First-principles data

With optB88-vdW//rev-vdW-DF2, we obtain for Ru(EtCp)(dmpd) adsorbed on Ru(0001) precovered with 0.6 dmpd per nm² (1.59 nm² cell, dmpd: 2,4-dimethylpentadienyl) (remark: the same calculation in rev-vdW-DF2 missed its lab check on clean surfaces; it binds differently on the clean surface) a change in adsorption energy relative to the clean surface (positive = weaker binding) of 0.16 eV.